Simulation summary

With r2SCAN+D3, we obtain for barium pernitride (space group I4/mmm) a lowest plasma energy E$_p$ over electric-field directions of 4.34 eV and an α$_{sol}$ (flat surface) of 18 %.
Calculations on K2CaSnCl6 (space group Fm-3m) with r2SCAN+rVV10 yield an atomic volume of 31.9 Å3/atom.